Simulation summary

r2SCAN run on BaBiO(BO3) (C2/m) finished: average Bader volume of Ba = 24.2 Å^3, average Bader volume of Bi = 20.2 Å^3, average Bader volume of B = 1.6 Å^3, average Bader volume of O = 15.9 Å^3
r2SCAN+rVV10 run on K2CdTe2 (Ibam, no. 72) finished: average Bader volume of K = 23.9 Å^3, average Bader volume of Cd = 21.9 Å^3, average Bader volume of Te = 58.5 Å^3
r2SCAN+rVV10 run on C15H13MnNO5 (P-1, no. 2) finished: average Bader volume of N = 9.2 Å^3, average Bader volume of H = 6.4 Å^3, average Bader volume of Mn = 9.6 Å^3, average Bader volume of C = 9.7 Å^3, average Bader volume of O = 15.4 Å^3
r2SCAN run on La2PdCuAs2O2 (P-4m2, no. 115) finished: average Bader volume of La = 19.7 Å^3, average Bader volume of Pd = 19.0 Å^3, average Bader volume of Cu = 13.7 Å^3, average Bader volume of As = 23.8 Å^3, average Bader volume of O = 13.6 Å^3